Computed values

Calculations on TiS2 in P63mc with rVV10 yield a softest optical mode frequency at q = 0 (negative if unstable) of 24.10 cm-1.
With r2SCAN meta-GGA, we obtain for Si11C in P3m1 an electronic DOS in a window of about ±0.4 eV centered on the Fermi energy of 0.060 states/eV per atom.